Relaxed structures from a DFT study of the reaction Ti(CH3)2Cp2* → Ti(CH3)2(Cp)* + (Cp)* on Si-terminated C54-TiSi2(111) precovered with 5.5 I per nm²

They can include metastable forms and reference structures, such as a clean host or a free molecule. Learned potentials proposed many of the starting structures, and made any amorphous part.

A slab (I10Si64Ti32), relaxed in rev-vdW-DF2 with the first 40 atoms held:
106
Lattice="13.9682 0 0 -5.9337 13.0041 0 0 0 27.5" pbc="T T F"
Si 10.981 0.555 6
Si 1.509 2.181 6
Si 6.006 3.806 6
Si 10.502 5.432 6
Si 1.03 7.057 6
Si 5.526 8.683 6
Si -3.946 10.308 6
Si 0.551 11.934 6
Si 8.08 1.548 6.934
Si -1.392 3.174 6.934
Si 3.104 4.799 6.934
Si 7.601 6.425 6.934
Si -1.871 8.05 6.934
Si 2.625 9.676 6.934
Si 7.122 11.301 6.934
Si -2.35 12.927 6.934
Ti 13.449 0.798 7.256
Ti 3.977 2.423 7.256
Ti 8.473 4.049 7.256
Ti -0.999 5.674 7.256
Ti 3.498 7.3 7.256
Ti 7.994 8.925 7.256
Ti -1.478 10.551 7.256
Ti 3.019 12.176 7.256
Ti 6.051 0.165 8.19
Ti 10.548 1.791 8.19
Ti 1.076 3.416 8.19
Ti 5.572 5.042 8.19
Ti 10.068 6.667 8.19
Ti 0.597 8.293 8.19
Ti 5.093 9.918 8.19
Ti -4.379 11.544 8.19
Si 1.948 1.04 8.512
Si 6.445 2.666 8.512
Si 10.941 4.291 8.512
Si 1.469 5.917 8.512
Si 5.965 7.542 8.512
Si -3.506 9.168 8.512
Si 0.99 10.793 8.512
Si 5.486 12.419 8.512
Si 8.497 0.482 9.441
Si 12.975 2.106 9.441
Si 3.518 3.717 9.439
Si 8.024 5.353 9.444
Si -1.464 6.987 9.435
Si 3 8.604 9.437
Si 7.509 10.223 9.441
Si -1.94 11.84 9.439
Si 4.333 1.3 9.718
Si 8.832 2.942 9.747
Si -0.655 4.59 9.724
Si 3.829 6.205 9.726
Si 8.355 7.812 9.723
Si -1.114 9.436 9.722
Si 3.359 11.072 9.723
Si 7.857 12.693 9.725
Si 10.894 0.651 10.508
Si 1.459 2.272 10.481
Si 5.976 3.924 10.503
Si 5.444 8.787 10.491
Si -4.016 10.41 10.516
Si 0.477 12.038 10.521
Si 10.447 5.506 10.604
Si 0.981 7.107 10.664
Ti 6.796 1.519 11.112
Ti 11.303 3.117 11.141
Ti 1.872 4.706 11.114
Ti 6.319 6.403 11.104
Ti -3.169 8.012 11.124
Ti 1.32 9.644 11.104
Ti 5.846 11.253 11.12
Ti -3.639 12.887 11.09
Ti -1.562 10.655 11.945
Ti 13.418 0.838 11.994
Ti 3.952 2.489 11.963
Ti 8.451 4.18 11.99
Ti -1.056 5.749 11.987
Ti 3.376 7.34 12.005
Ti 7.922 9.01 11.968
Ti 2.948 12.267 11.975
Si -0.763 8.271 12.135
Si 4.7 0.146 12.168
Si 9.188 1.816 12.225
Si -0.234 3.373 12.229
Si 8.736 6.659 12.153
Si 4.28 4.997 12.281
Si 3.729 9.899 12.266
Si 8.276 11.506 12.28
Si 1.632 1.955 12.83
Si 5.569 8.495 12.842
Si 11.062 0.512 12.851
Si 6.124 3.503 12.852
Si -3.876 10.022 12.873
Si 0.634 11.783 12.872
Si 10.634 5.659 13.18
Si 1.139 7.569 13.27
I -0.166 4.69 14.583
I 3.915 6.143 14.701
I 3.619 11.329 14.731
I 7.832 12.797 14.767
I 3.381 2.039 14.867
I 7.656 3.888 14.889
I 7.281 8.631 14.85
I -2.309 10.456 14.866
I 10.478 6.341 15.659
I 0.894 8.385 15.68
